First-principles data

Task: estimate the DD-PBE0 on HSE06 geometries result for As$_{i}$ in gallium arsenide (GaAs) (charge 0, spin 1/2, about Cs symmetry, nucleus: As with 4 Ga at 2.43 to 2.48 Å, 4.63 Å from the atom with the most spin, mean of 2 alike).
Answer: net spin on the atom (in its Voronoi cell) 0.036 electrons

Q: What does RPBE on rescaled r2SCAN geometries give for a suspended (100)-oriented film, 0.48 nm in thickness, of W (Im-3m, cubic) (3 ML, T = 300 K, I ∥ [001]) (remark: not checked against measurements; functionals differ widely on its moments)?
A: The ballistic conductance per width is 10.9 G₀/nm, the ballistic conductance per cross-sectional area is 1.76 ×10¹⁵ S/m², the ratio to the bulk's ballistic conductance per area is 1.95, the ratio to the bulk's conductivity (at the same constant relaxation time) is 1.31 and the share of the ballistic conductance in the majority spin channel is 63 %.

Task: estimate the DFT-r2SCAN result for an In atom (neighbours O at 2.13, 2.14, 2.18, 2.21, 2.21 and 2.46 Å; nearest metal Zn at 3.22 Å; 2.63 Å from the defect) at interstitial H (charge +1; as a hydroxyl; nearest metals Zn at 2.4 Å, In at 2.6 Å, In at 2.6 Å, Ga at 2.9 Å and Ga at 3.0 Å) in amorphous InGaZnO_x (In/Ga/Zn molar ratio 1/2/1) (remark: such values missed their lab check, which had only other elements; a learned potential made the glass).
Answer: quadrupole coupling C_Q of ¹¹⁵In 147 MHz and field-gradient asymmetry η 0.42

Task: estimate the transition-state theory on HSE06-D3(BJ)//r2SCAN+rVV10 result for the reaction O-H* + MoCl5 → O-MoCl4* + HCl at a full inhibitor layer of benzotriazole (bound by benzotriazole + OH* → C6H4N3* + H2O; 3.6 per nm²) on amorphous Al$_2$O$_3$ with 7.2×10¹⁴ OH/cm² (A = 1.11 nm², P = 10 Pa) (remark: not checked against measurements; a structure isn't fully relaxed; from a constrained structure, not a true saddle; one patch of a glass that a learned potential made; the final products' energy is unknown; the slab has a lower form; with estimated vibrations).
Answer: log10 of the net rate per site in s⁻¹, ignoring competing reactions (250 °C) -35.1, log10 of the net rate per site in s⁻¹, ignoring competing reactions (400 °C) -27.8 and log10 of the net rate per site in s⁻¹, ignoring competing reactions (550 °C) -23.2

Task: estimate the r2SCAN+rVV10 result for the reaction O-Hf(C5H5)(NMe2)2* + MeOH → O-Hf(C5H5)(NMe2)(OMe)* + HNMe2 (co-reactant's ligand exchange; following O-H* + HfCp(NMe2)3 → O-Hf(C5H5)(NMe2)2* + HNMe2; the grafted Hf is bonded to one O of the surface) on silanol-terminated SiO$_2$(101) in the α-cristobalite structure, α$_{OH}$ = 4.9 OH/nm² (single silanols only) (in-plane supercell area 1.63 nm²) (remark: the saddle covers only part of the step).
Answer: lower bound on the transition state's imaginary frequency 550 cm-1

Q: What does a mean-field microkinetic model on optB88-vdW//rev-vdW-DF2 (worse than guessing on published processes) give for thermal ALD of RuSi on Ru/Si-terminated CsCl-type RuSi(110) from Ru(acac)3, then SiHCl3, then H2 (doses: 10 Pa for 2 s then 100 Pa for 10 s then 100 Pa for 10 s, with 5 s purges, acac: acetylacetonate) (remark: this model missed its lab check; the model has no sink for the precursor's carbon, so any that stays limits growth; some by-products' volatility is assumed; saturation is unsure, as dense layers rebuild the surface; no growth of RuSi, with solid SiO2 favoured; that may be false, as this functional puts deposition too far uphill; not yet steady)?
A: The net Ru growth per cycle (100 °C) is 0.00 atoms/nm² and the net Si growth per cycle (100 °C) is 0.036 atoms/nm².

Q: What does optB86b-vdW on r2SCAN geometries give for Ru impurity in titanium silicide (TiSi$_2$) (Fddd, orthorhombic) (chemical-potential range limited by precipitation of the pure elements or by vacancies forming spontaneously, without other compounds as competing phases) (remark: the same calculation in r2SCAN missed its lab check; this route is in doubt)?
A: The equilibrium activation energy of diffusion by Ti vacancies, from its most stable site (Ti-rich) is 7.70 eV and the equilibrium activation energy of diffusion by Ti vacancies, from its most stable site (Si-rich) is 6.05 eV.

Task: estimate the CCSD(T)//ωB97X-D3(BJ) result for the gas-phase dissociation Rh(OMe)2 → Rh(OMe) + OCH3 (remark: not checked against measurements).
Answer: bond dissociation energy at 0 K 3.30 eV

Task: estimate the scalar-relativistic r2SCAN result for the H–Sb pair (neutral atoms, isolated) (lowest electronic state found, unrestricted calculation).
Answer: expectation value of S² (1.2 Å apart) 2.01, expectation value of S² (1.3 Å apart) 2.01 and expectation value of S² (1.4 Å apart) 2.01

Q: What does ωB97M-V//ωB97X-D3(BJ) give for the gas-phase ion-pair dissociation e⁻ + TeHI → TeH⁺ + I⁻ + e⁻ (remark: not checked against measurements)?
A: The thermochemical threshold energy at 0 K is 7.60 eV.

Task: estimate the r2SCAN+rVV10 result for trimethoxy(propyl)silane adsorbed on amorphous HfO$_2$ with 6.7×10¹⁴ OH/cm² (in-plane cell area 1.19 nm²) (remark: one patch of a glass that a learned potential made).
Answer: change in the cell's dipole moment on adsorption (positive if its positive end points outward) 0.17 e Å, zero-point correction to the adsorption energy 0.08 eV and harmonic entropy of adsorption (250 °C, 1 bar) -243 J/(mol K)

Task: estimate the r2SCAN+rVV10//rev-vdW-DF2 result for the net ALD reaction MoF$_5$(g) + 5/2 CH$_3$CH$_2$OH(g) → Mo(s) + 5 HF(g) + 5/2 CH$_3$CHO(g) (remark: this method missed its lab check, putting depositions too far uphill).
Answer: electronic reaction energy 3.42 eV, reaction free energy with each gas at 1 bar (200 °C) 0.52 eV, reaction free energy with each gas at 1 bar (300 °C) -0.02 eV and reaction free energy with each gas at 1 bar (400 °C) -0.55 eV

Q: What does DD-PBE0 give for interstitial molecular H$_2$ in amorphous indium zinc oxide (In:Zn = 2:1) (Fermi level at the CBM, referenced to gas-phase H$_2$) (remark: a learned potential made the glass; not checked against measurements)?
A: The standard deviation over sites beside voids of the formation energy (charge 0, where H2 splits as it settles) is 0.24 eV and the standard deviation over sites beside voids of the formation energy (charge 0, where H2 stays whole) is 0.06 eV.

Q: What does PBE0-D3(BJ)//ωB97X-D3(BJ) give for gaseous LaI2 (name: lanthanum diiodide)?
A: The vertical ionization energy is 5.90 eV.

Task: estimate the DFT-r2SCAN result for W on Ga's site in beta-Ga2O3 (C2/m) (on the 4i site with 6 O neighbours at a mean 2.00 Å) (remark: the spin is unsure).
Answer: local moment on the W atom (charge 0, in its PAW sphere) 2.55 μB

Task: estimate the TASK on r2SCAN+rVV10 geometries result for a short-circuited metal-insulator-metal stack (metal: Al(111), insulator: wurtzite Al$_{0.67}$Sc$_{0.33}$N(0001)) (8 cation planes thick, ordered alloy with zigzag chains of the rarer cation, fcc Al strained to fit the film, abrupt single-domain model, with 1 N removed and 1 O added for each outermost cation at its top interface, polarized toward the top interface) (remark: not checked against measurements; an electrode reconstructed; carriers spilled into the film in r2SCAN+rVV10, so barriers and fields reflect a pinned band edge, not the interface).
Answer: out-of-plane electric field in the film (negative if it opposes the polarization) -7.9 MV/cm

Q: What does DFT-r2SCAN give for Ta on Si's site in zinc-blende SiGe (F-43m) (an ordered alloy, net spin 0 μB at charge +1 and 1 μB at charge 0, in a metastable form at charge +1) (remark: one charge would lose its carrier to a band; such values missed their lab check)?
A: The relaxation energy (charge +1, from the geometry of charge 0) is 0.03 eV, the Huang Rhys factor (charge +1, from the geometry of charge 0) is 1.5, the effective phonon energy (charge +1, along the +1/0 configuration coordinate) is 19 meV, the relaxation energy (charge 0, from the geometry of charge +1) is 0.03 eV, the Huang Rhys factor (charge 0, from the geometry of charge +1) is 1.5 and the effective phonon energy (charge 0, along the +1/0 configuration coordinate) is 19 meV.

Q: What does ωB97M(2)//PBE0-D3(BJ) give for the gas-phase reaction ZnMe(NMe2) → Zn(NMe2) + Me (remark: the same calculation in ωB97M-V missed its lab check)?
A: The bond dissociation enthalpy at 298 K is 323.6 kJ/mol.

Q: What does binary-encounter-Bethe (BEB) theory on Hartree-Fock orbitals with an ωB97M-V threshold give for gaseous IrF3(OH) (name: trifluoro(hydroxo)iridium) (remark: not checked against measurements; its ionization threshold is unsure; Hartree-Fock's electronic state may differ from DFT's)?
A: The peak total electron-impact ionization cross section is 8.32 Å² and the electron energy at the peak of the ionization cross section is 114 eV.

Task: estimate the r2SCAN ΔSCF on r2SCAN+rVV10 geometries result for an Al atom (bonded to 3 Cl, and to O of the surface) of intact adsorbed AlCl3 on Ru(0001) surface with a 1/4 ML p(2×2) oxygen adlayer in hcp hollow sites (coverage = 0.99/nm2) (remark: not checked against measurements).
Answer: core-level Al 2p3/2 binding-energy shift (relative to Al bonded to 3 Cl in gaseous AlCl3, after adding the adsorbate-free surface's work function) -3.01 eV, initial-state part of the Al 2p3/2 shift (relative to Al bonded to 3 Cl in gaseous AlCl3, after adding the adsorbate-free surface's work function) -0.96 eV and final-state (screening) part of the Al 2p3/2 shift (relative to Al bonded to 3 Cl in gaseous AlCl3, after adding the adsorbate-free surface's work function) -2.05 eV

Task: estimate the r2SCAN-D4/SMD//B3LYP-D4 result for the aqueous cleavage of the Si-Si bond of SiH-Si across the dimer of a nine-atom cage cut from Si(100) and capped with H (a cluster model of silicon) by F⁻ (3 further explicit waters, etchant at 1 mol/L, associative path) (remark: this method missed its lab check; no saddle was found, so a constrained structure stands in for it).
Answer: Gibbs energy of the second transition state relative to the separated reactants (Si-Si breaks, 25 °C) 67.1 kJ/mol and Gibbs energy of the third transition state relative to the separated reactants (Si-O forms, 25 °C) 79.6 kJ/mol

Task: estimate the r2SCAN+rVV10//rev-vdW-DF2 result for CH$_2$* dissociation to CH* + H* at the (0001) surface of cobalt (remark: the same calculation in rev-vdW-DF2 missed its lab check).
Answer: activation barrier from the adsorbed reactant 0.37 eV

Task: estimate the rev-vdW-DF2 result for the band of the Al-N stretch of NH bonded to Al and N (mixed with the skeletal bend at NH2 bonded to Al and N; one mode per cell) at the reacting site after the step N2H4(g) → N2H3* + H* (at two bonded surface atoms (bare Al and bare N)) on clean AlN(10-10) (1.2 nm² per periodic cell) (remark: not checked against measurements; the product may have lower forms).
Answer: infrared intensity (per cell, field normal to the surface) 4.1 km/mol

Q: What does r2SCAN+rVV10 give for the reaction O-H* + HfCl4 → O-HfCl3* + HCl at a full inhibitor layer of aniline (bound by aniline + OH* → C6H6N* + H2O; 3.6 per nm²) on wurtzite CoO(0001) with 5.7 bridging OH per nm² (a model of native cobalt oxide) (in-plane cell area 1.40 nm²) (remark: not checked against measurements)?
A: The reaction energy (from the separated reactants to the separated products) is -1.37 eV.

Task: estimate the rev-vdW-DF2 result for Co(iPr-dad) adsorbed on Co/Si-terminated CoSi(100) (iPr-dad: 1,4-diisopropyl-1,4-diazabutadiene) (remark: this method missed its lab check).
Answer: formation energy (against Co(s), CH4(g), NH3(g) and H2(g)) 5.84 eV

Task: estimate the ωB97M-V/SMD//B3LYP-D4 result for the first transition state in the aqueous cleavage of the Hf-O bond of Hf(OH)3-OAl(OH)2(H2O) (a cluster model of doped or mixed HfO2) by HCl (3 further explicit waters, etchant at 1 mol/L, its parts already together, a path on which the metal first binds the new group; at this point: Hf-Cl forms).
Answer: Hf-O Wiberg bond order (bond to the leaving group) 0.43, intrinsic atomic orbital charge on the central Hf 1.77 e, intrinsic atomic orbital charge on the leaving O -0.85 e and Hf-Cl Wiberg bond order (forming bond) 0.15

Q: What does r2SCAN-D4//ωB97X-D3(BJ) give for the gas-phase protolysis HfF4 + HI → HfF3I + HF (remark: the same calculation in ωB97M-V missed its lab check on transition metals' reaction enthalpies)?
A: The reaction enthalpy at 298 K is 41.5 kJ/mol.

Q: What does r2SCAN-D4//ωB97X-D3(BJ) give for Br⁺ fragment ion production via e⁻ + GeBr$_3$I → GeBr$_2$I + Br⁺ + 2e⁻ in the gas phase (remark: not checked against measurements)?
A: The thermochemical threshold energy at 0 K is 14.75 eV.

Task: estimate the DFT-r2SCAN result for an O atom (neighbours Zn at 1.98 Å (which has 5 O), Zn at 2.03 Å (3 O), Ga at 2.05 Å (5 O), In at 2.09 Å (4 O); 2.38 Å from the defect) at an O vacancy holding one H (charge 0; as H on metal; the missing O was bonded to 1 In and 2 Zn; nearest metals In at 1.6 Å, Zn at 2.2 Å, Zn at 2.4 Å, Zn at 3.1 Å and Ga at 3.4 Å) in amorphous InGaZnO_x (In/Ga/Zn molar ratio 1/1/2) (remark: a learned potential made the glass; it may ionize in a larger cell; this form is never the stable one in HSE06).
Answer: net s spin on the atom (in its PAW sphere) 0.005 electrons and net p spin on the atom (in its PAW sphere) 0.080 electrons

Task: estimate the r2SCAN+rVV10 result for wurtzite AlN with B on 8.33% of the cation sites, with the dopants confined to every second basal plane (stress-free, Al44B4N48 cell).
Answer: longitudinal sound speed along c at open circuit 11.33 km/s

Task: estimate the DFT-r2SCAN result for a 180° domain wall of (010) orientation in ZrO$_2$ in its polar orthorhombic Pca2_1 structure (with the tetragonal pattern reversed and the polar layers in register, which is locally Pbca, strained across the polar axis by -3% along a and 0% along b) (remark: not checked against measurements).
Answer: wall energy -34.4 mJ/m², barrier for the whole wall to move one step (with oxygen staying in its cation tetrahedron) 317.6 mJ/m² and change in polarization across the wall (with oxygen staying in its cation tetrahedron) 112.8 μC/cm²

Task: estimate the ωB97M-V//ωB97X-D3(BJ) result for the gas-phase dissociation GeH2Br2⁺ → GeH2Br⁺ + Br (remark: not checked against measurements).
Answer: dissociation energy at 0 K 1.11 eV